{"compound": "single Ru adatom on the Ru/Cu(111) surface alloy with 25% Ru in the top layer", "method": "RPBE", "remark": "the same calculation in r2SCAN+rVV10 missed its lab check on metal adatoms; the adatom is metastable, as it's lower once it enters or rearranges the surface; functionals disagree on its spin; the slab's magnetism may be an artefact; the added element's arrangement is assumed", "adsorption energy relative to the free atom (negative = bound) [eV]": -3.793}
{"compound": "a single W adatom on Al(111) with Pb in a quarter of its top layer", "method": "r²SCAN+rVV10", "remark": "this method missed its lab check on metal adatoms; the adatom is metastable, as it's lower once it enters or rearranges the surface; the added element's arrangement is assumed", "adsorption energy relative to the free atom (negative = bound) [eV]": -4.772}
{"compound": "a single Bi adatom on Ti(0001)", "method": "r²SCAN+rVV10", "remark": "this method missed its lab check on metal adatoms", "adsorption energy relative to the free atom (negative = bound) [eV]": -4.084}
{"compound": "single Ni atom adsorbed on Au(111) at a biaxial strain of −3%", "method": "DFT-PBEsol", "remark": "the same calculation in r2SCAN+rVV10 missed its lab check on metal adatoms; the adatom is metastable, as it's lower once it enters or rearranges the surface", "adsorption energy relative to the free atom (negative = bound) [eV]": -3.474}
{"compound": "one adsorbed Sn atom on an Zr(0001) substrate", "method": "DFT-PBEsol", "remark": "the same calculation in r2SCAN+rVV10 missed its lab check on metal adatoms", "adsorption energy relative to the free atom (negative = bound) [eV]": -4.414}